- MgSeO4 (space group No. 63): HLE17 calculated minimum direct band gap 3.808 eV
- CsScHgBr6 (space group No. 149), external pressure of 1 GPa: DFT (r2SCAN) atomic volume 37 A^3/atom
- Tl4Pt2S2TeSe (space group No. 8): hybrid DFT (HSE06) atomic volume 27 A^3/atom
- Ti2Cr (space group No. 63), -0.5% (001) biaxial strain: DFT-PBEsol atomic volume 15 A^3/atom